Simulation summary

When the reaction Ru(EtCp)2* → Ru(EtCp)* + (EtCp)* on Ru(0001) precovered with 7.5 O per nm² (1.59 nm² cell) is calculated with RPBE//rev-vdW-DF2 (remark: DFT didn't follow the whole path; the reactant is unbound in this method, so this means little), the activation energy (E_a) relative to the adsorbed reactant state is 1.73 eV.

We ran rev-vdW-DF2 on the reaction MoOF3* → MoF3* + O* on Mo(321) (remark: this method missed its lab check) and found that its activation energy (E_a) relative to the adsorbed reactant state is 0.66 eV.

When the dissociation of adsorbed CH3CH2CH2C into adsorbed CH3CH2CHC and H on Ir(111) is calculated with RPBE//rev-vdW-DF2, the activation energy (E_a) relative to the adsorbed reactant state is 0.98 eV.

We ran rev-vdW-DF2 on the dissociation of adsorbed CH3I into adsorbed CH3 and I on Rh(111) (remark: this method missed its lab check) and found that its activation energy (E_a) relative to the adsorbed reactant state is 0.40 eV and its apparent activation barrier, referenced to the gas-phase reactant is -0.80 eV.